Simulation summary

DFT-HSE06 gives Li6SbBi [R-3m] (under -0.5% of biaxial strain in the (0001) plane ({111} on the underlying cubic axes)) a theoretical widest gap near the Fermi level of 0.994 eV and a theoretical gap between filled and empty levels of 0.994 eV.